Calculated properties

SnCl4 on an a-HfO2 surface with an OH density of 6.7 nm⁻², molecular adsorption, coverage 0.84 nm⁻² / ωB97M-V//r2SCAN+rVV10 (remark: not checked against measurements; one small patch, and a learned potential made the glass) / ΔE_ads (negative means binding) -2.18 eV